Q: What does HSE06 ΔSCF on r2SCAN+rVV10 geometries give for a surface Ga atom (bonded to 4 O, and to O of the adsorbate; 1.9 Å below the adsorbate-free surface's top heavy atom) beside intact adsorbed Si(OEt)4 on pristine surface of amorphous InGaZnO$_{4}$ (coverage 0.86 per nm²) (remark: its lab check passed, but had no case like this; one small patch, and a learned potential made the glass; at best metastable, as a reacted form is lower)?
A: The Ga 2p3/2 CLS relative to the substrate component is 0.29 eV.